Calculated properties

- Pb₂ZrTiO₆ (lead zirconate titanate 50/50) (R3m, rhombohedral), Ni_Zr center: r²SCAN with HSE06 band edges (remark: this method missed its lab check on levels) zero-phonon line for electron capture in charge state 0 2.80 eV, dFC (electron capture, initial charge state 0) 1.15 eV, mean phonon energy ħω for electron capture at q = 0 61 meV, classical barrier height Eb for radiationless electron capture at defect charge 0 0.60 eV, luminescence band width at 300 K for capture of an electron by the defect with charge 0 0.69 eV
- luzonite Ga3AlAs4 (P-43m), Cr on Ga's site, an ordered alloy: r²SCAN with HSE06 band edges (remark: this method missed its lab check on levels) zero-phonon energy for hole capture at a centre of charge -1 0.90 eV, relaxation energy for hole capture in charge state -1 0.13 eV, average vibrational quantum for hole capture by a center of charge -1 23 meV, lower bound on the HR factor for hole capture at charge -1 5.5, classical activation energy for non-radiative capture of a hole by the defect with charge -1 1.13 eV, PL band width W(300 K) for hole capture by the -1 state 0.20 eV
- α-quartz germanium(IV) oxide, Pd_Ge center: DD-RSH-CAM zero-phonon energy for hole capture at a centre of charge -1 4.24 eV, relaxation energy for hole capture in charge state -1 1.11 eV, average vibrational quantum for hole capture by a center of charge -1 69 meV, classical activation energy for non-radiative capture of a hole by the defect with charge -1 2.22 eV, free-to-bound emission peak (radiative hole capture, initial q = -1) 3.13 eV, PL band width W(300 K) for hole capture by the -1 state 0.70 eV
- Al₄AsSb₃ (P-43m, cubic), Hf_Al center, alloy with ordered site occupancies: HSE (remark: this method missed its lab check on levels) zero-phonon energy for hole capture at a centre of charge 0 1.10 eV, relaxation energy for hole capture in charge state 0 0.07 eV, free-to-bound emission peak (radiative hole capture, initial q = 0) 1.02 eV, PL band width W(300 K) for hole capture by the 0 state 0.15 eV
- Si2CN4 (Aea2), Co on Si's site: HSE (remark: this method missed its lab check on levels) zero-phonon line for electron capture in charge state -1 2.99 eV, dFC (electron capture, initial charge state -1) 0.72 eV, mean phonon energy ħω for electron capture at q = -1 124 meV, lower-bound estimate of the Huang–Rhys parameter S for electron trapping in charge state -1 5.8, classical barrier height Eb for radiationless electron capture at defect charge -1 1.78 eV, luminescence peak if a centre of charge -1 captures an electron radiatively 2.27 eV
- Al₃InP₄ (P-43m, cubic), Pd_Al center, alloy with ordered site occupancies: r²SCAN with HSE06 band edges zero-phonon line for electron capture in charge state 0 1.25 eV, dFC (electron capture, initial charge state 0) 0.21 eV, mean phonon energy ħω for electron capture at q = 0 34 meV, lower-bound estimate of the Huang–Rhys parameter S for electron trapping in charge state 0 6.3, classical barrier height Eb for radiationless electron capture at defect charge 0 1.27 eV, luminescence band width at 300 K for capture of an electron by the defect with charge 0 0.26 eV
- hexagonal molybdenum(IV) telluride, Tiᵢ center: DD-RSH-CAM (remark: a lower state may be missing; this method missed its lab check on levels) zero-phonon energy for hole capture at a centre of charge -1 0.77 eV, relaxation energy for hole capture in charge state -1 0.40 eV, free-to-bound emission peak (radiative hole capture, initial q = -1) 0.37 eV, PL band width W(300 K) for hole capture by the -1 state 0.34 eV
- wurtzite CdSe (P63mc), Pd on Cd's site: HSE zero-phonon energy for hole capture at a centre of charge -1 1.18 eV
- MgZnO2 (Pmc21), Ce on Zn's site, an ordered alloy: HSE (remark: not checked against measurements) zero-phonon line for electron capture in charge state +2 2.03 eV, dFC (electron capture, initial charge state +2) 1.09 eV, mean phonon energy ħω for electron capture at q = +2 77 meV, lower-bound estimate of the Huang–Rhys parameter S for electron trapping in charge state +2 14.1, classical barrier height Eb for radiationless electron capture at defect charge +2 0.21 eV, luminescence peak if a centre of charge +2 captures an electron radiatively 0.95 eV
- Aurivillius-phase strontium bismuth tantalum oxide (Cmc2_1, #36), Ir replacing Bi: HSE zero-phonon line for electron capture in charge state +1 1.92 eV, dFC (electron capture, initial charge state +1) 0.85 eV, mean phonon energy ħω for electron capture at q = +1 72 meV, lower-bound estimate of the Huang–Rhys parameter S for electron trapping in charge state +1 11.8, classical barrier height Eb for radiationless electron capture at defect charge +1 0.33 eV, luminescence peak if a centre of charge +1 captures an electron radiatively 1.07 eV
- h-boron nitride (P6₃/mmc, hexagonal), Cuᵢ center: HSE (remark: a lower state may be missing; a charge may not be stable; this method missed its lab check on levels) zero-phonon energy for hole capture at a centre of charge 0 4.36 eV, relaxation energy for hole capture in charge state 0 1.21 eV, average vibrational quantum for hole capture by a center of charge 0 89 meV, classical activation energy for non-radiative capture of a hole by the defect with charge 0 2.06 eV, free-to-bound emission peak (radiative hole capture, initial q = 0) 3.16 eV, PL band width W(300 K) for hole capture by the 0 state 0.80 eV
- Al2SbAs (P-4m2), B on As's site, an ordered alloy: HSE (remark: may be too deep) zero-phonon line for electron capture in charge state -1 0.84 eV, dFC (electron capture, initial charge state -1) 0.31 eV, mean phonon energy ħω for electron capture at q = -1 34 meV, lower-bound estimate of the Huang–Rhys parameter S for electron trapping in charge state -1 9.2, classical barrier height Eb for radiationless electron capture at defect charge -1 0.23 eV, luminescence peak if a centre of charge -1 captures an electron radiatively 0.54 eV
- WO3 (P21/c), interstitial Ru: r²SCAN with HSE06 band edges (remark: a lower state may be missing; an unsure finite-size correction) zero-phonon energy for hole capture at a centre of charge +4 1.68 eV, relaxation energy for hole capture in charge state +4 0.88 eV, average vibrational quantum for hole capture by a center of charge +4 65 meV, lower bound on the HR factor for hole capture at charge +4 13.5, classical activation energy for non-radiative capture of a hole by the defect with charge +4 0.18 eV, PL band width W(300 K) for hole capture by the +4 state 0.61 eV
- ZrSiO₄ (zirconium(IV) silicate) (I4₁/amd, tetragonal), Be_Si center: r²SCAN with HSE06 band edges + a polaron self-interaction correction (remark: a charge may not be stable) zero-phonon line for electron capture in charge state -1 4.62 eV, dFC (electron capture, initial charge state -1) 1.29 eV, mean phonon energy ħω for electron capture at q = -1 65 meV, lower-bound estimate of the Huang–Rhys parameter S for electron trapping in charge state -1 19.8, classical barrier height Eb for radiationless electron capture at defect charge -1 2.16 eV, luminescence band width at 300 K for capture of an electron by the defect with charge -1 0.74 eV
- wurtzite BeO (P63mc), W on Be's site: DD-RSH-CAM zero-phonon energy for hole capture at a centre of charge +1 5.95 eV, relaxation energy for hole capture in charge state +1 1.19 eV, average vibrational quantum for hole capture by a center of charge +1 105 meV, lower bound on the HR factor for hole capture at charge +1 11.3, classical activation energy for non-radiative capture of a hole by the defect with charge +1 4.72 eV, free-to-bound emission peak (radiative hole capture, initial q = +1) 4.75 eV
- cubic zinc monosulfide, Ptᵢ center: r²SCAN with HSE06 band edges (remark: a lower state may be missing) zero-phonon line for electron capture in charge state +1 2.51 eV, dFC (electron capture, initial charge state +1) 0.31 eV, mean phonon energy ħω for electron capture at q = +1 34 meV, lower-bound estimate of the Huang–Rhys parameter S for electron trapping in charge state +1 9.1, classical barrier height Eb for radiationless electron capture at defect charge +1 3.88 eV, luminescence band width at 300 K for capture of an electron by the defect with charge +1 0.32 eV